Ti3Se (I-4) by SevenNet-l3i5 (machine-learned potential) → lowest Γ-point phonon frequency excluding acoustic modes (imaginary reported as negative) 57.05 cm^-1
Fe3Ga (Pm-3n), neutral Ga vacancy, 32-atom cell, Ga-rich by PBEsol → E$_{form}$ 3.30 eV
CaSrTe$_4$ (P4/nbm), V$_{Sr}$[0], 24-atom cell by r2SCAN → mean radial displacement of the defect's first coordination shell (positive outward) -0.018 angstrom, largest atomic shift in the host crystal 0.169 angstrom
Sn$_2$Zn$_2$CaBa (Imm2) by r2SCAN (remark: doubtful: it includes the strain energy of another functional's geometry) → formation energy from the elements -0.55 eV atom⁻¹
Zn$_4$RuHf$_5$ (P4/mmm), Nb$_{Hf}$ (site 1 of 3), 1 in 20 by r²SCAN+rVV10 (remark: doubtful) → substitution energy E$_{sub}$ 0.54 eV
Zn$_4$Mg$_4$Ba$_3$ (I$\bar{4}$2m), Mg$_{Zn}$[0], 33-atom cell by MS0 → N(E) within ~0.4 eV of E$_F$ 0.770 states/eV per atom
Ir$_3$Ba$_2$O$_9$ (I23), Sb$_{Ir}$, 1 in 6 by vdW-DF (remark: doubtful: it includes the strain energy of another functional's geometry) → substitution energy E$_{sub}$ -0.94 eV
Sn$_4$NiLa$_2$(110) (Amm2), 4.8 Å film by PBEsol → N(E) within ~0.2 eV of E$_F$ 0.652 states/eV per atom